Ta5VC3 in P31m
functional: DFT (r2SCAN)
shear elastic modulus: 143 GPa
tensile modulus: 363 GPa

CaNbO<sub>2</sub>F in Ama2
functional: hybrid DFT (HSE06)
computed direct band gap: 2.53 eV

Na<sub>7</sub>Sr<sub>8</sub>Mg<sub>9</sub> in R-3m
functional: DFT (r2SCAN)
shear elastic modulus: 10 GPa
tensile modulus: 25 GPa

TlInS2-II in R-3m, (0001) surface
functional: DFT (PBEsol)
IP: 4.3 eV

Rh<sub>2</sub>Te(102) in I4/mmm
functional: DFT (r2SCAN)
E<sub>vac</sub> − E<sub>F</sub>: 4.7 eV

monoclinic WO3 in P21/c, (100) surface
functional: DFT (r2SCAN)
surface energy γ: 0.9 J/m^2

MgGeN2 in I-42d, temperature: 300, grain: 20
functional: Boltzmann equation in the hybrid HSE06
direction-averaged lattice thermal conductivity κ<sub>lat</sub> at room temperature from the HSE06 phonon BTE: 68.85 W/(m K)
lowest directional lattice thermal conductivity at room temperature from the Boltzmann transport equation with HSE06: 67.03 W/(m K)
max/min LTC anisotropy at room temperature (DFT-HSE06 + BTE): 1.08
mean relative phonon linewidth at room temperature (BTE, HSE06): 0.37 %
proportion of lattice thermal conductivity due to interband phonon tunnelling at room temperature (Boltzmann transport, HSE06): 0.57 %
isotropically averaged κ<sub>ph</sub> for 20 nm grains at room temperature at the HSE06 level: 12.3 W/(m K)

KMn3N in P4/mmm
functional: DFT (r2SCAN)
maximum magnetic moment on an individual atom: 3.65 μ_B
saturation magnetisation μ_0M_s: 0.60 T
magnitude of the spin polarization at the Fermi level: 21 %
energy of the lowest non-ferromagnetic order relative to the ferromagnetic state: -88 meV per magnetic atom

orthorhombic SrNbO<sub>3</sub>
functional: r²SCAN, from the optical spectrum
plasma frequency of the conduction electrons: 4.66 eV

FeNiAs<sub>6</sub> in C2/m
functional: DFT (r2SCAN)
shear elastic modulus: 89 GPa
tensile modulus: 213 GPa

LaNF in C2/m
functional: DD-r²SCANH with spin-orbit coupling
computed energy band gap: 3.0 eV

Be<sub>3</sub>WN<sub>4</sub> in P-43m
functional: hybrid DFT (HSE06)
computed direct band gap: 4.46 eV
computed E<sub>g</sub>^SOC: 4.29 eV

Ag2MgGeTe4 in I-42m, temperature: 300
functional: Boltzmann equation in PET-MAD, on a structure that the potential relaxed and DFT didn't
Tr(κ<sub>L</sub>)/3 at room temperature (BTE, ML interatomic potential): 1.64 W/(m K)
BTE-calculated κ<sub>latt</sub> in the direction of easiest heat flow at room temperature (ML interatomic potential): 1.69 W/(m K)
Boltzmann-transport lattice thermal conductivity κ<sub>l</sub> along the poorest-conducting direction at room temperature from a machine-learned force field: 1.53 W/(m K)
lattice thermal conductivity anisotropy ratio κ<sub>max</sub>/κ<sub>min</sub> at room temperature (BTE, machine-learned potential): 1.11
mean lattice contribution to the thermal conductivity at room temperature with all elements monoisotopic (Boltzmann equation, machine-learnt potential): 1.66 W/(m K)
phonon ⟨Γ/ω⟩ at room temperature (MLIP, BTE): 2.91 %

BiIn<sub>7</sub>Sb<sub>2</sub>Te<sub>6</sub> in C2
functional: hybrid DFT (HSE06)
computed direct band gap: 0.82 eV
mass density: 5.76 g/cm^3
ΔE vs. competing phases: 39 meV/atom

Ba<sub>3</sub>Ge in Cmcm
functional: r²SCAN+rVV10
bulk modulus B<sub>0</sub>: 15 GPa

CaTiCl6 in R-3
functional: r²SCAN+U+rVV10
net magnetic moment μ: 0.0 μB per atom

ordered Mg<sub>0.5</sub>Zn<sub>0.5</sub>GeAs<sub>2</sub> in Pc
functional: HSE06, with r²SCAN's spin-orbit correction
computed photodiode E<sub>g</sub>: 1.21 eV

Nb<sub>6</sub>SnAs in F4<sub>1</sub>32
functional: linear response in r²SCAN
λ<sub>ep</sub>: 0.96

YTaB4 in P6/mmm, (10-13) surface
functional: DFT (r2SCAN)
surface energy γ: 2.7 J/m^2

LaSmO<sub>2</sub>Te in I4mm
functional: hybrid DFT (HSE06)
remark: 4f levels left out
computed direct band gap: 3.01 eV

ordered Ge<sub>0.25</sub>Si<sub>0.75</sub>S<sub>2</sub> in P-4, temperature: 300
functional: r²SCAN+rVV10
lattice thermal conductivity along the most conductive direction at room temperature (BTE, r2SCAN): 10.43 W/(m K)
r2SCAN-BTE orientationally averaged lattice thermal conductivity at room temperature in the isotopically pure limit: 9.13 W/(m K)
four-phonon contribution to the total scattering rate of heat-carrying phonons at room temperature (BTE, r2SCAN): 8.0 %
r2SCAN BTE mean free path Λ<sub>50</sub> at 50% thermal conductivity accumulation at room temperature: 55.7 nm
phononic thermal conductivity κ<sub>ph</sub> parallel to the crystallographic a axis at room temperature from the BTE at the r2SCAN level: 8.22 W/(m K)
r2SCAN lattice thermal conductivity κ<sub>L</sub> in the b direction at room temperature from the phonon Boltzmann equation: 8.22 W/(m K)

Y<sub>5</sub>GeS<sub>4</sub>(001) in I4/m
functional: DFT (PBEsol)
E<sub>vac</sub> − E<sub>F</sub>: 2.8 eV

La<sub>3</sub>Ga<sub>5</sub>O<sub>12</sub> in Ia-3d
functional: hybrid DFT (HSE06)
computed direct band gap: 4.77 eV
computed E<sub>g</sub>^SOC: 4.76 eV

TaBO<sub>4</sub> in I4<sub>1</sub>/amd
functional: r²SCANh
computed energy band gap: 5.0 eV